DFT results

According to HSE06 on r2SCAN+rVV10 geometries, a free-standing (101) slab of polar orthorhombic (Pca21) ZrO2 with 8 cation layers (clean slab at -1.5% equibiaxial strain, polar axis along [001]) (remark: not checked against measurements) has a ΔE_bulk of the parent crystal at the same strain vs. the strain-free m-phase (P21/c) of 78.8 meV per cation.